First-principles data

DFT (PBEsol) predicts that D03 Fe3Al (ε_[111] = -2.4%, uniaxial) has a mean atomic volume of 11.2 Å³/atom.